Calculated properties

At the r2SCAN+rVV10 level, Y5BiSe4 (C2/m) shows a states at Fermi level with spin-orbit coupling of 0.48 per eV per atom.
According to DFT (r2SCAN), monoclinic Pt$_{8}$Rh$_{2}$Cr (C2/m, No. 12) has a states at Fermi level with spin-orbit coupling of 1.24 per eV per atom and a cohesive energy with spin-orbit coupling of 5.15 eV/atom.
At the DFT (r2SCAN) level, rhombohedral Ga$_{3}$CuHf$_{2}$ (R$\bar{3}$m, No. 166) shows a states at Fermi level with spin-orbit coupling of 0.52 per eV per atom.
According to r2SCAN+rVV10, tetragonal Ag$_{3}$Te$_{2}$ (P$\bar{4}$2$_{1}$m, No. 113) has a states at Fermi level with spin-orbit coupling of 0.65 per eV per atom.
According to DFT (r2SCAN), orthorhombic Pt$_{2}$Zr$_{3}$Sc (Pmc2$_{1}$, No. 26) has a states at Fermi level with spin-orbit coupling of 0.50 per eV per atom and a cohesive energy with spin-orbit coupling of 6.09 eV/atom.
According to DFT (r2SCAN), trigonal Cu$_{3}$Pt$_{2}$Ti$_{4}$ (P$\bar{3}$m1, No. 164) has a states at Fermi level with spin-orbit coupling of 0.72 per eV per atom and a cohesive energy with spin-orbit coupling of 4.97 eV/atom.
According to DFT (r2SCAN), Ni$_{3}$W$_{2}$Si Laves phase has a states at Fermi level with spin-orbit coupling of 0.63 per eV per atom and a cohesive energy with spin-orbit coupling of 5.88 eV/atom.
At the DFT (r2SCAN) level, tetragonal Zn$_{4}$WTi$_{5}$ (P4/mmm, No. 123) shows a states at Fermi level with spin-orbit coupling of 0.51 per eV per atom and a cohesive energy with spin-orbit coupling of 3.87 eV/atom.
According to DFT (r2SCAN), trigonal PtBiTeO$_{6}$ (P$\bar{3}$1c, No. 163) has a states at Fermi level with spin-orbit coupling of 0.28 per eV per atom.
At the DFT (r2SCAN) level, Ta3V3Sn2 (Pmm2) shows a states at Fermi level with spin-orbit coupling of 1.03 per eV per atom.
At the DFT (r2SCAN) level, monoclinic AuFeY$_{4}$ (C2/c, No. 15) shows a states at Fermi level with spin-orbit coupling of 0.75 per eV per atom.
According to DFT (r2SCAN), orthorhombic AuPtNaO$_{4}$ (Imma, No. 74) has a states at Fermi level with spin-orbit coupling of 0.56 per eV per atom.